| Compound | Symmetry | Case | Functional | Enthalpy relative to the rutile phase [meV per atom] |
|---|---|---|---|---|
| TaO2 | I4_1/amd, No. 141 | under an applied pressure of 6 GPa | PET-OMAD-S (machine-learned potential) | 11.35 |
| SiO2 | P3_121, No. 152 | under an applied pressure of 9 GPa | MACE-MPA-0 (machine-learned potential) | 35.76 |